Simulation summary

* Ti diffusion along the [1-210] symmetric tilt boundary with a (20-21) boundary plane in hcp Ru: RPBE (remark: the same calculation in r2SCAN missed its lab check) segregation energy from its most stable site in bulk Ru (negative if bound) -0.48 eV